Calculated properties

a-InGaZnO4 cooled at a rate of 270 × 10¹² K/s, Zn atom (bonded to 4 O; 2.47 Å from the defect) at interstitial H (charge +1; as a hydroxyl; nearest metals Zn at 2.5 Å, In at 2.8 Å, In at 2.8 Å, Ga at 3.0 Å and In at 3.1 Å) by HSE06 on r2SCAN geometries (remark: such values missed their lab check; a learned potential made the glass; the sign means little, as η is near 1) -> electric quadrupole interaction constant C_Q(⁶⁷Zn) -21.2 MHz